{"compound": "Al3P2As", "space_group": "Imm2", "method": "revPBE", "remark": "doubtful", "electron effective mass m* [m0]": 0.33}
{"compound": "Bi2Sb4Te9", "system": "two-dimensional structure, under an in-plane biaxial strain of +2%", "method": "rSCAN", "electron effective mass m* [m0]": 0.10}
{"compound": "Ga2Te5", "space_group": "I4/m", "method": "LAK", "electron effective mass m* [m0]": 0.24}
{"compound": "BaSrZr2O6", "space_group": "Cmcm", "system": "(001)-plane biaxial strain: +0.8%", "method": "DFT-PBE", "electron effective mass m* [m0]": 0.62}